Simulation summary

According to r2SCAN+rVV10, a surface Si atom (bonded to 3 Co, and to N of the adsorbate; 0.2 Å above the adsorbate-free surface's top heavy atom) beside intact adsorbed SiH2(NHtBu)2 on (111)-oriented CoSi2 with a bare surface ending in the atomic planes Si, Co, Si (adsorbed at an areal density of 0.91/nm²) (remark: at best metastable, as a reacted form is lower) has a min. Si-Co bond distance of 2.29 Å, a d_max(Si–Co) of 2.33 Å and a Si(surface)-N(adsorbate) bond distance of 2.11 Å.